DFT results

formula & theory & remark & common logarithm of the rate constant of the back reaction in s⁻¹ per site, at 300 °C and unit coverages \\
\hline
reaction Ir(C2H4)(Cp)* → Ir(C2H4)* + (Cp)* on Ir(111) & harmonic transition-state theory on optB88-vdW//rev-vdW-DF2 & the same calculation in rev-vdW-DF2 missed its lab check on barriers & 6.3 \\
the reaction CH3C(CH2)CH2* → CH3C(CH)CH2* + H* on Al/Cu-terminated θ-CuAl2(101) & harmonic transition-state theory on rev-vdW-DF2 & this method missed its lab check on barriers & 4.8 \\